Q: What does r2SCAN give for Au2HfIn (Fm-3m)?
A: The 5p orbital population per In atom (occupied states) is 2.7 and the normalized first moment of the occupied In 5p projected density of states about EF is -4.09 eV.

Q: What does r2SCAN give for Y3Rh7P4 (C2/m)?
A: The 4d orbital population per Y atom (occupied states) is 2.1, the normalized first moment of the occupied Y 4d projected density of states about EF is -3.21 eV, the 4d orbital population per Rh atom (occupied states) is 8.3, the normalized first moment of the occupied Rh 4d projected density of states about EF is -2.95 eV, the 3p orbital population per P atom (occupied states) is 3.5 and the normalized first moment of the occupied P 3p projected density of states about EF is -4.97 eV.

Q: What does r2SCAN give for CaPd4Ge2 (No. 136)?
A: The 4d orbital population per Pd atom (occupied states) is 9.3, the normalized first moment of the occupied Pd 4d projected density of states about EF is -3.30 eV, the 4s orbital population per Ge atom (occupied states) is 1.5, the normalized first moment of the occupied Ge 4s projected density of states about EF is -9.20 eV, the 4p orbital population per Ge atom (occupied states) is 2.9 and the normalized first moment of the occupied Ge 4p projected density of states about EF is -3.69 eV.

Q: What does r2SCAN+rVV10 give for Ag2TaSe4 (No. 111)?
A: The 4d orbital population per Ag atom (occupied states) is 9.7, the normalized first moment of the occupied Ag 4d projected density of states about EF is -3.88 eV, the 5d orbital population per Ta atom (occupied states) is 3.8, the 4p orbital population per Se atom (occupied states) is 4.5 and the normalized first moment of the occupied Se 4p projected density of states about EF is -2.34 eV.

Task: estimate the r2SCAN result for Au3Sn5Sb (No. 10).
Answer: 5d orbital population per Au atom (occupied states) 9.5, normalized first moment of the occupied Au 5d projected density of states about EF -5.38 eV, 5s orbital population per Sn atom (occupied states) 1.6, normalized first moment of the occupied Sn 5s projected density of states about EF -7.06 eV, 5p orbital population per Sn atom (occupied states) 2.5 and normalized first moment of the occupied Sn 5p projected density of states about EF -2.98 eV

Q: What does r2SCAN+rVV10 give for TlPb5Cl11 (No. 12)?
A: The 6s orbital population per Tl atom (occupied states) is 2.0, the Tl 6s-band center vs. VBM (occupied states) is -3.74 eV, the 6p orbital population per Tl atom (occupied states) is 0.6, the 6s orbital population per Pb atom (occupied states) is 2.0, the Pb 6s-band center vs. VBM (occupied states) is -5.98 eV and the 6p orbital population per Pb atom (occupied states) is 1.2.

Task: estimate the r2SCAN result for Lu3Ge4 (Cmcm).
Answer: 4p orbital population per Ge atom (occupied states) 2.8 and normalized first moment of the occupied Ge 4p projected density of states about EF -2.95 eV

Q: What does r2SCAN give for PbHgF6 (No. 148)?
A: The 6s orbital population per Pb atom (occupied states) is 0.8, the Pb 6s-band center vs. VBM (occupied states) is -6.73 eV, the 6p orbital population per Pb atom (occupied states) is 0.6, the Pb 6p-band center vs. VBM (occupied states) is -3.26 eV, the 5d orbital population per Hg atom (occupied states) is 9.9 and the Hg 5d-band center vs. VBM (occupied states) is -3.24 eV.

Task: estimate the r2SCAN result for BaMg4Pd (No. 51).
Answer: 5p orbital population per Ba atom (occupied states) 6.0, normalized first moment of the occupied Ba 5p projected density of states about EF -14.03 eV, 4d orbital population per Pd atom (occupied states) 9.7 and normalized first moment of the occupied Pd 4d projected density of states about EF -3.26 eV

Q: What does r2SCAN give for La3In (No. 139)?
A: The 5p orbital population per In atom (occupied states) is 2.1 and the normalized first moment of the occupied In 5p projected density of states about EF is -1.32 eV.

Q: What does r2SCAN+rVV10 give for CoNb2Se6 (No. 12)?
A: The 3d orbital population per Co atom (occupied states) is 7.7, the normalized first moment of the occupied Co 3d projected density of states about EF is -2.03 eV, the 4d orbital population per Nb atom (occupied states) is 4.0, the 4p orbital population per Se atom (occupied states) is 4.3 and the normalized first moment of the occupied Se 4p projected density of states about EF is -3.07 eV.

Q: What does r2SCAN give for Mg2Ni4Si3 (No. 64)?
A: The 3d orbital population per Ni atom (occupied states) is 9.0, the normalized first moment of the occupied Ni 3d projected density of states about EF is -2.46 eV, the 3p orbital population per Si atom (occupied states) is 3.3 and the normalized first moment of the occupied Si 3p projected density of states about EF is -4.45 eV.

Q: What does r2SCAN give for Rh4Pt3Zn (No. 12)?
A: The 4d orbital population per Rh atom (occupied states) is 8.3, the normalized first moment of the occupied Rh 4d projected density of states about EF is -2.71 eV, the 5d orbital population per Pt atom (occupied states) is 8.9, the normalized first moment of the occupied Pt 5d projected density of states about EF is -3.80 eV, the 3d orbital population per Zn atom (occupied states) is 10 and the normalized first moment of the occupied Zn 3d projected density of states about EF is -7.22 eV.

Task: estimate the r2SCAN result for Mg3Cu2 (No. 148).
Answer: 3d orbital population per Cu atom (occupied states) 9.9 and normalized first moment of the occupied Cu 3d projected density of states about EF -3.30 eV

Q: What does r2SCAN give for Cu13MoSi3S16 (P-43n)?
A: The 3d orbital population per Cu atom (occupied states) is 9.7, the normalized first moment of the occupied Cu 3d projected density of states about EF is -2.17 eV, the 4d orbital population per Mo atom (occupied states) is 5.3, the normalized first moment of the occupied Mo 4d projected density of states about EF is -4.25 eV, the 3p orbital population per Si atom (occupied states) is 2.2 and the 3p orbital population per S atom (occupied states) is 4.8.

Task: estimate the r2SCAN result for ErAu2In (No. 225).
Answer: 5d orbital population per Er atom (occupied states) 2.3, normalized first moment of the occupied Er 5d projected density of states about EF -3.10 eV, 5d orbital population per Au atom (occupied states) 9.6, normalized first moment of the occupied Au 5d projected density of states about EF -4.95 eV, 5s orbital population per In atom (occupied states) 1.2 and normalized first moment of the occupied In 5s projected density of states about EF -6.05 eV